Formula; Space group; Case; Theory; Remark; Result
F- and NH-terminated amorphous Si3N4 (4.3 and 4.3 per nm², respectively); -; "surface N atom (bonded to H and Si, and to C of the adsorbate; 0.2 Å below the adsorbate-free surface's top heavy atom) beside reacted CO (inserted into a surface Si-N bond), coverage 0.86 per nm²"; r2SCAN+rVV10; "one small patch, and a learned potential made the glass; the surface is metastable, as it has a lower form; other products may be lower"; "N–H bond length 1.01 Å; N–Si bond length 1.74 Å; bond length between surface N and adsorbate C 1.38 Å"
2H-WS2; P63/mmc; H(i)–N(S) center, 2H polytype, at the measured lattice, charge 0, C3v symmetry; HSE06; -; d(N–H) at the defect 1.014 Å
hydroxylated alpha-phase Al2O3 (0001) with 15.3 × 10¹⁴ bridging OH groups per cm²; -; "N atom (in a molecule with no bond to the surface; bonded to H, N and C; donating an H bond to O) of intact adsorbed benzotriazole, coverage 0.73 per nm²"; r2SCAN+rVV10; -; "N–H bond length 1.03 Å; interatomic distance between bonded N atoms 1.35 Å; N–C bond length 1.36 Å; H···O distance of the donated hydrogen bond 1.89 Å; perpendicular height above the outermost heavy atom of the adsorbate-free substrate 2.5 Å"
monoclinic HfO2(-111) fluorinated to 18.3 F atoms/nm²; -; "N atom (bonded to 3 H, and to Hf of the surface; donating an H bond to F) of intact adsorbed NH3, coverage 0.76 per nm²"; r2SCAN+rVV10; "the surface is metastable, as it has a lower form; a bond of the surface opens"; "N–H bond length 1.02 Å; adsorbate–substrate bond distance d(N–Hf) 2.36 Å; H···F distance of the donated hydrogen bond 1.90 Å; perpendicular height above the outermost heavy atom of the adsorbate-free substrate 0.2 Å"